Simulation summary

At the rigid-ion Morse (force field) level, Zr3GeO8 (Cmmm) shows a lowest optical phonon at the zone centre (negative if imaginary) of 163.2 cm⁻¹.